Calculated properties

amorphous HfO2 bearing 6.7 OH groups per square nanometer, surface Hf atom (bonded to 6 O, and to Cl of the adsorbate; 3.1 Å below the adsorbate-free surface's top heavy atom) beside intact adsorbed Si2Cl6, adsorbate coverage of 0.84 per nm² / HSE06 ΔSCF on r2SCAN+rVV10 geometries (remark: its lab check passed, but had no case like this; one small patch, and a learned potential made the glass; its calibration, in a metal, may not carry over; at best metastable, as a reacted form is lower; less sure for a transition metal in a compound) / Hf 4f7/2 BE (vs. E_vac of the adsorbate-free surface, one-point calibration to experiment) 21.08 eV
bare θ-TaN(0001), ending in Ta, Hf atom (in Cl2Hf; bonded to 2 Cl, and to 3 Ta of the surface) of reacted HfCl4 (split into Cl2Hf (on Ta) and 2 × Cl (on Ta)), adsorbate coverage of 1.12 per nm² / PBEsol ΔSCF on r2SCAN+rVV10 geometries (remark: its lab check passed, but had no case like this; the surface is metastable, as it has a lower form; its calibration, in a metal, may not carry over; other products may be lower; less sure for a transition metal in a compound) / Hf 4f7/2 binding energy (referenced to the Fermi level, calibrated to one measured line) 14.75 eV